Simulation summary

| Compound | Symmetry | Theory | Result |
|---|---|---|---|
| monoclinic WO2IBr | Cc | r2SCAN+rVV10 | W–O nearest-neighbor distance 1.76 Å; W–Br nearest-neighbor distance 2.48 Å; W–I nearest-neighbor distance 2.68 Å |
| CeI2Br6 | C2/c | r2SCAN+rVV10 | Ce–Br nearest-neighbor distance 2.65 Å; I–Br nearest-neighbor distance 2.70 Å |
| monoclinic Sn2InPd3 | P21/m | DFT (r2SCAN) | Pd–Sn nearest-neighbor distance 2.63 Å; closest Pd–Pd contact distance 2.75 Å; Pd–In nearest-neighbor distance 2.79 Å |
| tetragonal Au4Ag4Ca | I4/mmm | DFT (r2SCAN) | closest Ag–Ag contact distance 2.84 Å; closest Au–Au contact distance 2.92 Å; Ca–Ag nearest-neighbor distance 3.00 Å |
| trigonal Sn2GeBr6 | P-3m1 | r2SCAN+rVV10 | Ge–Br nearest-neighbor distance 2.85 Å; Sn–Br nearest-neighbor distance 2.98 Å |
| cotunnite (lead chloride) | - | r2SCAN+rVV10 | Pb–Cl nearest-neighbor distance 2.92 Å |
| orthorhombic Au3PdMn2 | Cmmm | DFT (r2SCAN) | Mn–Au nearest-neighbor distance 2.79 Å; Pd–Au nearest-neighbor distance 2.81 Å |
| orthorhombic Bi2CoSc5 | Pbam | DFT (r2SCAN) | Sc–Co nearest-neighbor distance 2.33 Å; Sc–Bi nearest-neighbor distance 2.98 Å |
| tetragonal In5PtNa | P4/mmm | DFT (r2SCAN) | Pt–In nearest-neighbor distance 2.80 Å; closest In–In contact distance 3.07 Å; Na–In nearest-neighbor distance 3.21 Å |
| V3Te2Se2 | C2/m | DFT (r2SCAN) | V–Se nearest-neighbor distance 2.50 Å; V–Te nearest-neighbor distance 2.78 Å |
| ZrNbIn2 | P4/mmm | DFT (r2SCAN) | closest In–In contact distance 3.02 Å; Zr–Nb nearest-neighbor distance 3.02 Å |
| cubic Ag12Sb4S13 | I-43m | DFT (r2SCAN) | Sb–S nearest-neighbor distance 2.44 Å; Ag–S nearest-neighbor distance 2.47 Å |
| orthorhombic PbRa3S4 | Pmmm | r2SCAN+rVV10 | Pb–S nearest-neighbor distance 3.11 Å; Ra–S nearest-neighbor distance 3.17 Å |
| Ba2Pt4ZnGa3 | P-4m2 | DFT (r2SCAN) | Pt–Ga nearest-neighbor distance 2.56 Å; Pt–Zn nearest-neighbor distance 2.60 Å; Ba–Pt nearest-neighbor distance 3.42 Å |
| Sc2Rh3Al9 | C2/c | DFT (r2SCAN) | Rh–Al nearest-neighbor distance 2.48 Å; Sc–Al nearest-neighbor distance 2.93 Å |
| orthorhombic Pt5PdY2 | Pbam | DFT (r2SCAN) | Y–Pd nearest-neighbor distance 2.87 Å; closest Pt–Pt contact distance 2.88 Å |
| V2NiRh9 | P4/mmm | DFT (r2SCAN) | V–Rh nearest-neighbor distance 2.60 Å; closest Rh–Rh contact distance 2.65 Å; Ni–Rh nearest-neighbor distance 2.66 Å |
| triclinic HgSrLi2F8 | P-1 | DFT (r2SCAN) | Li–F nearest-neighbor distance 1.84 Å; Hg–F nearest-neighbor distance 1.95 Å; Sr–F nearest-neighbor distance 2.42 Å |
| orthorhombic Fe5Ti6 | Immm | DFT (r2SCAN) | Ti–Fe nearest-neighbor distance 2.51 Å |
| Ba2CrSnO6 | I4/mmm | r2SCAN+U | Cr–O nearest-neighbor distance 1.92 Å; Sn–O nearest-neighbor distance 2.05 Å; Ba–O nearest-neighbor distance 2.83 Å |
| orthorhombic Fe14CrSi | Cmmm | DFT (r2SCAN) | closest Fe–Fe contact distance 2.45 Å; Cr–Fe nearest-neighbor distance 2.48 Å; Fe–Si nearest-neighbor distance 2.48 Å |
| tetragonal Sn2Zn2La | I4/mmm | DFT (r2SCAN) | closest Zn–Zn contact distance 2.37 Å; Zn–Sn nearest-neighbor distance 2.78 Å; La–Zn nearest-neighbor distance 3.52 Å |
| hexagonal Sn3PdRh2Sc3 | P-62m | DFT (r2SCAN) | Pd–Sn nearest-neighbor distance 2.73 Å; Rh–Sn nearest-neighbor distance 2.74 Å; Sc–Rh nearest-neighbor distance 2.89 Å |
| P4ON6 | Pc | DFT (r2SCAN) | P–N nearest-neighbor distance 1.52 Å; P–O nearest-neighbor distance 1.58 Å |